the study of doping limits (r2SCAN, against HSE06's band edges) gives wurtzite-derived magnesium germanium nitride an n-type doping limit below the conduction band minimum of 0.73 eV, a Fermi-level limit for hole doping, measured upward from the top of the valence band of 1.15 eV and a lower of the n-type and p-type doping limits of 0.73 eV.
DFT (r2SCAN) gives Zn at an interstitial site in iron boride (Fe5B2) (Cmmm) (remark: with one B atom pushed out of its site) an insertion voltage for a single Zn atom of -2.09 V and a volume occupied by a single inserted Zn atom of 16.9 Å3.
DFT (r2SCAN) gives a neutral Co vacancy in MoCoPt2 (P4/mmm) a vacancy-induced Δμ_tot of 3.43 μ_B.
DFT (r2SCAN) gives hafnium tantalum silicide (Hf2TaSi2) (P4/mbm) a volume of 17.1 Å^3/atom.